DFT results

tetragonal Rb<sub>2</sub>MnF<sub>5</sub> (P4/mmm, no. 123), nickel dopant on a manganese site, 1/4 substitution | HSE (remark: doubtful) | calculated widest DOS gap near the Fermi level E<sub>F</sub> 0.604 eV
rhombohedral HgZn<sub>5</sub>S<sub>4</sub>Te<sub>2</sub> (R3, no. 146), phosphorus dopant on a sulfur site (site 1 of 2), 1/8 substitution | DFT-LDA (remark: doubtful: it includes the strain energy of another functional's geometry) | substitution energy 1.9 eV
tetragonal YRh<sub>2</sub>Zn<sub>2</sub> (P4/mbm, no. 127) | GGA-PBEsol | density of states within about 0.2 eV of the Fermi energy 0.321 states/eV per atom
trigonal AuCu (P-3m1, no. 164), silver dopant on a copper site, 1/18 substitution | r²SCAN | lattice constant a 2.798 Å | cell parameter along the c axis 8.891 Å | mean dopant–neighbour distance over the 12 closest atoms 2.806 Å | change in cell volume per atom 1.017 %
triclinic CsSnFBr<sub>2</sub> (P-1, no. 2), neutral cesium vacancy, 30-atom host supercell, chemical potentials taken from the elemental phases | SevenNet-l3i5 (machine-learned potential) | E<sub>f</sub> 3.2 eV
rhombohedral Ir<sub>3</sub>S<sub>8</sub> (R-3, no. 148) | vdW-DF2 | density of states within about 0.4 eV of the Fermi energy 0.296 states/eV per atom
tetragonal Ti<sub>10</sub>PtSb<sub>5</sub> (I422, no. 97) | OFR2 | density of states within about 0.4 eV of the Fermi energy 0.898 states/eV per atom
orthorhombic strontium stannate (Imma, no. 74), barium dopant on a strontium site, x_Ba = 12.5% | HSE | calculated widest DOS gap near the Fermi level E<sub>F</sub> 3.290 eV | calculated HOMO-LUMO energy gap ΔE<sub>HL</sub> 3.290 eV; vs experimental value: undoped SrSnO3 (Pnma): band gap = 3.93 eV
rhombohedral CaS<sub>2</sub>C<sub>2</sub>O<sub>6</sub>F<sub>6</sub> (R-3, no. 148) | HSEsol | calculated smallest valence-to-conduction band gap at the same k-point 8.523 eV
TiMo2Al (F-43m), (110) surface, 11.0 Å film | vdW-DF-cx (remark: doubtful: it includes the strain energy of another functional's geometry) | surface formation energy 2.5 J m⁻²
monoclinic ordered AlP<sub>0.125</sub>As<sub>0.625</sub>Sb<sub>0.25</sub> (Pm, no. 6) | DD-RSH-CAM | calculated widest DOS gap near the Fermi level E<sub>F</sub> 1.565 eV | calculated HOMO-LUMO energy gap ΔE<sub>HL</sub> 1.565 eV
orthorhombic Mg<sub>2</sub>CuGa<sub>8</sub> (Cmmm, no. 65) | r²SCAN | density of states within about 0.4 eV of the Fermi energy 0.328 states/eV per atom
Ga6Al4AsN3P6 (C2) | HSE | calculated E<sub>g</sub> 1.4 eV
hexagonal CoNi (11-20) surface (P-6m2, no. 187), 6.1 Å slab | BEEF-vdW (remark: doubtful: it includes the strain energy of another functional's geometry) | surface formation energy 2.5 J m⁻²
monoclinic Ga<sub>3</sub>PAsSb (P2<sub>1</sub>, no. 4), tellurium dopant on an antimony site, 1/8 substitution | GGA-PBEsol (remark: doubtful) | substitution energy 0.1 eV
cubic Ba<sub>2</sub>EuReO<sub>6</sub> (110) surface (Fm-3m, no. 225), 11.9 Å slab | GGA-PBEsol (remark: not the ground state) | workfunction 2.8 eV